Ca-Mg-Ga compound CaMgGa3 [I-4m2] by r²SCAN => interband ε2 (0.5 eV) 14, interband ε2 (0.75 eV) 17, interband ε2 (1 eV) 18, interband ε2 (1.25 eV) 26, interband ε2 (1.5 eV) 26, interband ε2 (2 eV) 28